unsupported 3-cation-layer (111) slab cleaved from ferroelectric o-HfO2 (Pca21), c as the polar axis, uptake of 4 H2O per surface plus transfer of 1 H⁺ from the positive to the negative surface, cell area 45 Å²
functional: r²SCAN+rVV10
remark: not checked against measurements; some molecules are loosely bound and turn easily; sensitive to the arrangement of H
difference in vacuum energy level, positively poled face minus negatively poled face: 0.87 eV
IE shift vs. bare film (from bulk E_v, avg. of both faces): -1.67 eV

unsupported 2-cation-layer (001) slab cleaved from ferroelectric o-Hf0.5Zr0.5O2 (Pca21), c as the polar axis, Hf layers alternating with Zr layers, 26 Å² surface cell with 2 H2O added to each side and 1 H⁺ removed from the positive side and placed on the negative side
functional: HSE06 on r²SCAN+rVV10 geometries
remark: not checked against measurements; sensitive to the arrangement of H
difference in vacuum energy level, positively poled face minus negatively poled face: -0.14 eV

unsupported 5-cation-layer (111) slab cleaved from ferroelectric o-ZrO2 (Pca21), polar axis along c, 2 O per surface replaced by 2 F each, per 46 Å² cell
functional: LDA on r²SCAN+rVV10 geometries
remark: not checked against measurements; it may have no barrier to the lower form; only metastable
difference in vacuum energy level, positively poled face minus negatively poled face: -1.19 eV